Calculated properties

At the r²SCAN level, a zirconium atom occupying an aluminum lattice site (Zr_Al) in aluminum antimonide (AlSb) (charge +1) shows an isotropic on-site force constant of Zr of 10.4 eV/Å².